Calculated properties

isolated system of one neutral beryllium atom and one neutral bromine atom, collision treated classically, repulsive wall only, lowest state found, as a function of relative translational energy; scalar-relativistic PBE0 (remark: not checked against measurements); diffusion cross section at 100 eV: 2.19 Å²; diffusion cross section at 300 eV: 1.11 Å²; diffusion cross section at 1000 eV: 0.475 Å²; diffusion cross section at 3000 eV: 0.181 Å²
isolated system of one neutral lanthanum atom and one neutral gold atom, collision treated classically, repulsive wall only, lowest state found, as a function of relative translational energy; scalar-relativistic MP2 (remark: not checked against measurements); diffusion cross section at 100 eV: 5.71 Å²; diffusion cross section at 300 eV: 3.84 Å²; diffusion cross section at 1000 eV: 2.29 Å²; diffusion cross section at 3000 eV: 1.29 Å²
isolated system of one neutral cobalt atom and one neutral gold atom, collision treated classically, repulsive wall only, lowest state found, as a function of relative translational energy; scalar-relativistic Hartree-Fock (remark: not checked against measurements); diffusion cross section at 100 eV: 4.56 Å²; diffusion cross section at 300 eV: 2.84 Å²; diffusion cross section at 1000 eV: 1.61 Å²; diffusion cross section at 3000 eV: 0.905 Å²
an isolated pair of neutral He and Ir atoms, lowest electronic state found, classical scattering by the repulsive part of the potential, by centre-of-mass energy; scalar-relativistic MP2 (remark: not checked against measurements; less sure, as one determinant describes the pair poorly); diffusion cross section at 100 eV: 1.66 Å²; diffusion cross section at 300 eV: 0.902 Å²; diffusion cross section at 1000 eV: 0.397 Å²; diffusion cross section at 3000 eV: 0.160 Å²
an isolated pair of neutral Ne and Ti atoms, lowest electronic state found, classical scattering by the repulsive part of the potential, by centre-of-mass energy; scalar-relativistic CCSD(T) (remark: not checked against measurements); diffusion cross section at 100 eV: 2.56 Å²; diffusion cross section at 300 eV: 1.37 Å²; diffusion cross section at 1000 eV: 0.656 Å²; diffusion cross section at 3000 eV: 0.277 Å²
isolated system of one neutral argon atom and one neutral hafnium atom, collision treated classically, repulsive wall only, lowest state found, as a function of relative translational energy; scalar-relativistic Hartree-Fock (remark: not checked against measurements); diffusion cross section at 100 eV: 4.47 Å²; diffusion cross section at 300 eV: 2.64 Å²; diffusion cross section at 1000 eV: 1.38 Å²; diffusion cross section at 3000 eV: 0.712 Å²
isolated system of one neutral magnesium atom and one neutral barium atom, collision treated classically, repulsive wall only, lowest state found, as a function of relative translational energy; scalar-relativistic LDA (remark: not checked against measurements); diffusion cross section at 100 eV: 4.33 Å²; diffusion cross section at 300 eV: 2.37 Å²; diffusion cross section at 1000 eV: 1.18 Å²; diffusion cross section at 3000 eV: 0.555 Å²
isolated system of one neutral yttrium atom and one neutral cadmium atom, collision treated classically, repulsive wall only, lowest state found, as a function of relative translational energy; scalar-relativistic MP2 (remark: not checked against measurements; less sure, as one determinant describes the pair poorly); diffusion cross section at 100 eV: 5.05 Å²; diffusion cross section at 300 eV: 3.17 Å²; diffusion cross section at 1000 eV: 1.80 Å²; diffusion cross section at 3000 eV: 0.956 Å²